Task: estimate the r2SCAN+rVV10 result for potassium niobium telluride (K3NbTe4) (#62).
Answer: magnetization M 0.00 μB/atom

Q: What does derived from HSE06, and from the study of doping limits (r2SCAN, against HSE06's band edges) give for Sr2Cu2ZnO2S2 (#139)?
A: The energy difference between the n-type and p-type doping limits is 0.44 eV.

Task: estimate the r²SCAN result for the Mg-Ti-Ir compound MgTi2Ir3 (#164) (remark: the magnetic order is undecided).
Answer: magnetization M 0.12 μB/atom

Task: estimate the r2SCAN+rVV10 result for bismuth gallium oxide (BiGaO3) (#54).
Answer: crystal density 7.91 g/cm3, formation energy ΔE_cp relative to the most competing phases 16 meV atom⁻¹ and cohesive energy (E_coh) 4.53 eV/atom

Q: What does r2SCAN+U give for nickel vanadium oxide (Ni2V4O9) (#9)?
A: The ΔH_f is -2.15 eV/atom.

Q: What does GGA-PBEsol give for titanium copper oxide (Ti3Cu2O) (#213)?
A: The ΔH_f is -1.02 eV/atom.

Task: estimate the r²SCAN result for actinium gallium nitride (AcGaN) (#129).
Answer: V/N 20.1 Å3/atom

Task: estimate the derived from a search for surface states (r2SCAN) result for BaSn(AsO4)2 (#12) (remark: may differ on a face or cut of like energy).
Answer: surface-to-bulk band gap ratio (semilocal DFT) 84 %

Task: estimate the r²SCAN result for Si as a dilute alloying solute in Ti15SiN16 (#229).
Answer: dopant solution energy 1.00 eV, enthalpy of solution of the dopant at saturation 2.22 eV, change in supercell volume induced by a single dopant atom -2.8 Å^3 and vacancy–solute binding energy E_b -0.02 eV

Q: What does r²SCAN give for Fe8Co2Ga (C2/m)?
A: The magnetization M is 2.21 μB/atom.

Task: estimate the r2SCAN+rVV10 result for Rb2Bi3 (Fmmm).
Answer: magnetization M 0.00 μB/atom

Q: What does HSE06+D3 give for Hg2CdSeS2 (#36)?
A: The V/N is 25.8 Å3/atom.